Pd5Au2Ag in Pbam, Cd substituting for Ag, 1 in 4
functional: optB88-vdW
remark: doubtful: it includes the strain energy of another functional's geometry
energy of substitution: -0.93 eV

ordered BaSe₀.₂₅Te₀.₇₅ in Cmmm, no. 65, Sb_Se, 1 in 4
functional: DSH
remark: doubtful
calculated widest band gap in the vicinity of the Fermi level: 1.261 eV
calculated HOMO-LUMO energy gap ΔEHL: 1.261 eV

Ru₃Ta₂ in I4/mmm, no. 139
functional: GGA-PBEsol
volume per atom: 15.4 Å³/atom

delafossite AgAlO₂ in R3̄m, no. 166, Ge_Ag, 14.3% Ge
functional: GGA-PBEsol
remark: doubtful
total spin moment ms of the cell: 0.443 μ_B
largest single-site spin moment (m_max): 0.053 μ_B